a Ga vacancy near the interface of Al2O3 on As-terminated In0.5Ga0.5As(001) (5.4 Å into the In0.5Ga0.5As from interface 2, the lower As-terminated (001) face of In0.5Ga0.5As against Al2O3, at a site bonded to 4 As) was studied in HSE06 (remark: one site in one model; the defect moves or rebonds away from this site), where its total spin magnetisation in charge state +1 equals 0.00 Bohr magnetons and its shortest As···As separation across the vacancy, charge state +1 equals 2.48 angstrom.